Calculated properties

According to MACE-MPA-0 (machine-learned potential), Cu$_{6}$Te$_{2}$SSe$_{3}$ (P3m1, no. 156) (remark: doubtful: the cell and its end members may not have kept one structure) has an excess enthalpy over a mechanical mixture of P3m1 Cu$_{2}$SSe and P3m1 Cu$_{2}$TeSe of 7.655 meV atom⁻¹.